DFT results

Compound	Symmetry	Case	Theory	Remark	Result
rock-salt SnTe	Fm-3m, No. 225	Sn-site Co (Co_Sn), 1 in 16	DFT (PBEsol)	-	net magnetic moment of the simulation cell (spin only) 3 μ_B; maximum site-projected spin moment 1.876 μ_B
Fe1 In1 Sc2	P4/mmm, No. 123	-	PET-OMat-S (machine-learned potential)	-	lowest zone-centre optic mode frequency (negative when imaginary) 118.1 cm^-1
Ba1 Ga1 Pd2	Pmmn, No. 59	neutral Ba interstitial (Ba_i), 32-atom cell	r2SCAN meta-GGA	-	maximum atomic displacement in the host lattice 0.878 Å
(10-10) Al3 Co2 Pd1 Zr3 surface	P-62m, No. 189	12.0 Å film	DFT (PBEsol)	-	DOS near E_F (about ±0.2 eV) 0.794 states/eV per atom
(100) Mg2 Mn1 Se3 surface	Imm2, No. 44	8.4 Å film	DFT (PBEsol)	not the ground state	surface formation energy 0.49 J/m^2
Fe2 Ni1 Pt3	P4/mmm, No. 123	-	HSE06 hybrid DFT	-	DOS near E_F (about ±0.2 eV) 0.406 states/eV per atom; spin polarisation in the vicinity of the Fermi level -47.75 %; maximum site-projected spin moment 3.457 μ_B
ordered GeSe0.25Te0.75	Cm, No. 8	neutral antisite Ge on the Te sublattice (Ge_Te) (site 2 of 3), 32-atom cell, from the pure elements	r2SCAN+rVV10	doubtful: it includes the strain energy of another functional's geometry	E_f 1.23 eV
ordered Ta1.5Nb0.5CoSi2	C2, No. 5	-	r2SCAN meta-GGA	-	bulk modulus K 236 GPa
Ir3 Pt1 Rh3	R-3, No. 148	-	DFT (PBEsol)	-	calculated band gap E_g 0.00 eV
Fr2NiH3F	Fmm2	-	HSE06 hybrid DFT	-	ΔE_mix vs. I4/mmm Fr2NiH4 and I4/mmm Fr2NiF4 -10.06 meV atom⁻¹
Cs1 F8 Re1	P4/nmm, No. 129	Cs-site Rb (Rb_Cs), 1 in 4	RS-DDH	-	calculated largest spacing between adjacent energy levels near the Fermi level 6.393 eV; calculated energy gap between occupied and unoccupied states 6.393 eV
(110) Co2 Ga1 Nb1 surface	Fm-3m, No. 225	4.2 Å film	r2SCAN meta-GGA	-	calculated band gap E_g 0.00 eV
In8Te3Se3S2	-	sheet	HSE06 hybrid DFT	-	ΔE_mix vs. isostructural 2D In4Se3S and 2D In4Te3S 0.284 meV atom⁻¹
Te1 Ti2	I4/mmm, No. 139	-	r2SCAN meta-GGA	-	a-axis length 3.536 Å; unit cell dimension c 8.754 Å; D_calc 6.777 g/cm^3; average nearest-neighbor distance 2.889 Å; shortest interatomic distance d_min 2.884 Å
C1 N1 Sc4	P2/m, No. 10	-	v2-sregTM	-	DOS near E_F (about ±0.4 eV) 0.745 states/eV per atom
Br6 In1 Sc1 Tl2	R3, No. 146	Br-site Se (Se_Br) (site 2 of 2), 1 in 18	BEEF-vdW	-	net magnetic moment of the simulation cell (spin only) 1 μ_B; maximum site-projected spin moment 0.277 μ_B